First-principles data

We ran SCAN on Al2AsIn4P5 in P3m1, No. 156 and found that its theoretical E_gap is 1.03 eV.
When L12 NbZn3 in Pm-3m, No. 221 is calculated with N12, the average DOS within approximately ±0.2 eV of the Fermi level is 0.364 states/eV per atom and the average electron speed at the Fermi level is 5.269 10⁵ m/s.
When Ga2In2N5Y in Imm2, No. 44 (in the unit cell of ScIn2Ga2N5) is calculated with r2SCAN, the mean nearest-neighbor separation is 2.031 Å and the average nearest-neighbor distance at the 4-coordinate Y site is 2.189 Å.
When Ca4S2SeTe in Pmmm, No. 47 is calculated with BEEF-vdW, the cell volume per atom is 27.1 Å³ per atom.